First-principles data

formula & system & method & remark & lower limit of log10 of the uptake rate on Ru(0001) over that on SiO2 (150 °C) & lower limit of log10 of the uptake rate on Ru(0001) over that on SiO2 (250 °C) & lower limit of log10 of the uptake rate on Ru(0001) over that on SiO2 (350 °C) & upper limit of log10 of the uptake rate on Ru(0001) over that on SiO2 (150 °C) & upper limit of log10 of the uptake rate on Ru(0001) over that on SiO2 (250 °C) & upper limit of log10 of the uptake rate on Ru(0001) over that on SiO2 (350 °C) \\
\hline
clean Ru(0001) surface versus an a-SiO$_2$ surface with 4.1 OH groups per nm² & initial uptake of RuO4 after the inhibitor trimethoxy(propyl)silane (100 Pa; a full layer wherever it stays), precursor at 10 Pa & transition-state theory on optB88-vdW//r²SCAN+rVV10 (no better than guessing on published processes) & r2SCAN+rVV10 missed its lab check on sticking probabilities; first steps on ideal surfaces, not a film's selectivity; one patch of a glass that a learned potential made; the limits are for a further step that takes 1 s or no time; the slab has a lower form; this approach missed its lab check on selectivity; uptake on Ru(0001) may be too high & 10.1 & 6.8 & 6.1 & 22.2 & 7.8 & 9.1 \\